We ran DFT (r2SCAN) on Ir-193 Mossbauer data on YScIr4 [F-43m] and found that its Ir isomer shift relative to Ir metal is 1.08 mm/s.
We ran DFT (r2SCAN) on Ir-193 Mossbauer data on SrNb2Ir2 [I4/mmm] and found that its Ir isomer shift relative to Ir metal is 2.84 mm/s.
We ran DFT (r2SCAN) on Ir-193 Mossbauer data on DyIrSi [Pnma] and found that its Ir isomer shift relative to Ir metal is 0.41 mm/s.
When Ir-193 Mossbauer data on SrCa2Ir [Pnma] is calculated with DFT (r2SCAN), the Ir isomer shift relative to Ir metal is 2.00 mm/s.
We ran DFT (r2SCAN) on Ir-193 Mossbauer data on CaMg8Ir4 [I4/mmm] and found that its Ir isomer shift relative to Ir metal is 0.39 mm/s.
When Ir-193 Mossbauer data on LaIrInGa4 [P4/mmm] is calculated with DFT (r2SCAN), the Ir isomer shift relative to Ir metal is -0.20 mm/s.
When Ir-193 Mossbauer data on Ca3IrC4 [C2/m] is calculated with DFT (r2SCAN), the Ir isomer shift relative to Ir metal is 1.29 mm/s.
When Ir-193 Mossbauer data on La2Ir2In [Immm] is calculated with DFT (r2SCAN), the Ir isomer shift relative to Ir metal is 1.28 mm/s.
We ran DFT (r2SCAN) on Ir-193 Mossbauer data on Co2IrPd [P4/mmm] and found that its Ir isomer shift relative to Ir metal is 0.41 mm/s.
We ran DFT (r2SCAN) on the 193Ir Mössbauer spectrum of RhIr2Pt6 [Fmmm] and found that its Ir isomer shift relative to Ir metal is -0.40 mm/s.
When Ir-193 Mossbauer data on Mg2IrH5 [I4mm] is calculated with DFT (r2SCAN), the Ir isomer shift relative to Ir metal is 0.44 mm/s.
We ran DFT (r2SCAN) on Ir-193 Mossbauer data on Sr3Ir2Sn4 [C2/m] and found that its Ir isomer shift relative to Ir metal is -0.49 mm/s.